Within r2SCAN+rVV10 shifted to the HSE06 gap, BaTeS3 [Pna2_1, #33] is found to have a refractive index at 589 nm (along a) of 2.99, a refractive index at 589 nm (along b) of 3.04 and a refractive index at 589 nm (along c) of 3.31.
Ni2MnGeO6 [R3, #146] was studied in r2SCAN+U shifted to the HSE06 gap, where its refractive index at 589 nm (across c) equals 2.60 and its refractive index at 589 nm (along c) equals 2.64.
C13H10N2O8 [P-1] was studied in r2SCAN+rVV10 shifted to the HSE06 gap, where its refractive index at 589 nm (nearly perpendicular to the bc plane) equals 1.62, its refractive index at 589 nm (at 25° from b) equals 1.84 and its refractive index at 589 nm (at 23° from c) equals 1.97.
Within r2SCAN+rVV10 shifted to the HSE06 gap, C6H14Cl2Na2O9S2 [C2/c, #15] is found to have a refractive index at 589 nm (at 14° from a) of 1.55, a refractive index at 589 nm (along b) of 1.56 and a refractive index at 589 nm (at 27° from c) of 1.62.
Ca3MoN4 [Pmn2_1, #31] was studied in r2SCAN shifted to the HSE06 gap, where its refractive index at 589 nm (along a) equals 2.43, its refractive index at 589 nm (along b) equals 2.42 and its refractive index at 589 nm (along c) equals 2.38.
SnRuSbO6 [P4_2nm, #102] was studied in r2SCAN shifted to the HSE06 gap, where its refractive index at 589 nm (across c) equals 2.32 and its refractive index at 589 nm (along c) equals 2.70.
Within r2SCAN+rVV10 shifted to the HSE06 gap, LiTlUTe3 [Cmcm] is found to have a refractive index at 589 nm (along a) of 3.39, a refractive index at 589 nm (along b) of 3.08 and a refractive index at 589 nm (along c) of 2.40.
DyTmO2(CN2) [P3m1, #156] was studied in r2SCAN shifted to the HSE06 gap, where its refractive index at 589 nm (across c) equals 1.86 and its refractive index at 589 nm (along c) equals 2.22.
K2PbF4 [Pbam, #55] was studied in r2SCAN shifted to the HSE06 gap, where its refractive index at 589 nm (along a) equals 1.57, its refractive index at 589 nm (along b) equals 1.58 and its refractive index at 589 nm (along c) equals 1.59.
C2H6BiN9OS [P-1, #2] was studied in r2SCAN+rVV10 shifted to the HSE06 gap, where its refractive index at 589 nm (at 27° from b) equals 1.86, its refractive index at 589 nm (at 37° from a) equals 2.00 and its refractive index at 589 nm (at 33° from c) equals 2.49.
Rb4TlCl5 [I4/m, #87] was studied in r2SCAN shifted to the HSE06 gap+SOC, where its refractive index at 589 nm (across c) equals 1.69 and its refractive index at 589 nm (along c) equals 1.71.
Within r2SCAN+rVV10 shifted to the HSE06 gap, silver chromium thiophosphate [P2/c, #13] is found to have a refractive index at 589 nm (nearly perpendicular to the bc plane) of 2.57, a refractive index at 589 nm (along b) of 3.26 and a refractive index at 589 nm (at 3° from c) of 3.32.